TaCoAl₂ in P4/mmm, neutral Al on the Co site (Al_Co), 32 atoms per supercell, pure elements as reference
functional: DFT-HSE06
remark: doubtful: it includes the strain energy of another functional's geometry
defect formation energy: -0.16 eV

MgZr4Cu in P4/mmm
functional: MACE-MPA-0 (machine-learned potential)
energy of formation: -0.07 eV/atom

CsPbInBr₄Cl₂ in C2
functional: DD-PBE0
calculated band gap: 4.87 eV

Ba₂PdCuN in P4/mmm, C-on-N substitution (C_N), substitution level 1/6
functional: SCAN+rVV10
remark: doubtful: it includes the strain energy of another functional's geometry
substitution energy: 2.40 eV

LaAlWO₆(112̄0) slab in P312, d_slab = 10.1 Å
functional: HISS+SOC
remark: doubtful: it includes the strain energy of another functional's geometry
surface energy: 1.17 J/m2

Fe₃Co₅ in P4mm, Mo-on-Fe substitution (Mo_Fe) (site 1 of 3), substitution level 1/12
functional: DFT-PBEsol
density of states within about 0.4 eV of the Fermi level: 1.020 states/eV per atom
spin polarisation near the Fermi level: -47.34 %
net spin moment of the cell: 59.53 μB
largest spin moment on one atom: 2.686 μB

CdHg3Zn4S8 in P3m1, Al substituting for Zn (site 2 of 4), 1 in 12
functional: DFT-HSE06
remark: doubtful: it includes the strain energy of another functional's geometry
substitution energy: 0.62 eV

orthorhombic MgSiN₂, Mn-on-Mg substitution (Mn_Mg), substitution level 1/8
functional: v2-sregTM
net spin moment of the cell: 4.985 μB
largest spin moment on one atom: 4.262 μB

Nb₂W₅(0001) slab in R3̄m, d_slab = 19.3 Å
functional: r2SCAN+SOC
density of states within about 0.2 eV of the Fermi level: 0.595 states/eV per atom

Zr2PtNi3Si4 in P-4m2, neutral Zr-on-Ni antisite (5-fold site), 40-atom cell, from the pure elements
functional: MS-B86bl
remark: doubtful: it includes the strain energy of another functional's geometry
defect formation energy: 4.96 eV

N₂S₃Cl₂, As-on-S substitution (As_S) (site 3 of 3) in a sheet, substitution level 1/15
functional: DFT-r2SCAN
remark: doubtful
ionization energy: 5.77 eV

CaAuAs(112̄0) slab in P6̄m2, d_slab = 15.2 Å
functional: DFT-PBEsol
work function: 3.91 eV

Li8Pb3 in C2/m, Cd substituting for Pb (14-fold site), 1 in 9
functional: MACE-MPA-0 (machine-learned potential)
substitution energy: 0.28 eV

ScGe2TaO8 in I-4, Mo substituting for Ta, 1 in 4
functional: SOGGA
net spin moment of the cell: 0.998 μB
largest spin moment on one atom: 0.798 μB

Sr₂PtCu₃Ge₄ in C222, Al-on-Ge substitution (Al_Ge) (site 3 of 3), substitution level 1/12
functional: r2SCAN+SOC
remark: doubtful: it includes the strain energy of another functional's geometry
substitution energy: 0.08 eV

Ti₆MnP₂(101̄0) slab in P6̄2m, d_slab = 11.7 Å
functional: PET-OMat-S (machine-learned potential)
surface energy: 1.65 J/m2

Sc5S2 in C2/c, (110) surface, 11.0 Å film
functional: DFT-HSE06
density of states within about 0.2 eV of the Fermi level: 0.640 states/eV per atom

Sc₅SiSe₄, (100)-oriented slab, ~9 Å thick ({310} of the parent cubic lattice), outermost Se replaced by Te
functional: DFT-r2SCAN
density of states within about 0.2 eV of the Fermi level: 0.473 states/eV per atom

AuCu₆Sn₅ in P6̄m2, neutral Cu self-interstitial (Cuᵢ), 36 atoms per supercell, pure elements as reference
functional: SevenNet-l3i5 (machine-learned potential)
defect formation energy: -0.56 eV

Hf₂Co₂Au(100) slab in P4/mbm, d_slab = 3.5 Å
functional: DFT-r2SCAN
mean distance to the nearest neighbour: 2.607 Å
distance between the film's outermost nuclei: 2.161 Å
shortest distance between two atoms: 2.538 Å

Sn₂GeSi(001) slab in P2₁/m, 14.0 Å thick hydrogen-passivated film
functional: TASK
electron affinity: 3.67 eV

CrIrGa₂(110) slab in Fm3̄m, d_slab = 6.4 Å
functional: DFT-HSE06
work function: 4.74 eV

TiCoAl in I4mm
functional: HISS
density of states within about 0.2 eV of the Fermi level: 0.584 states/eV per atom
mean Fermi velocity: 3.049 10⁵ m/s

RaCa2Sb2 in P-3m1, (10-11) surface, 11.9 Å film
functional: SCAN
ionization energy: 3.56 eV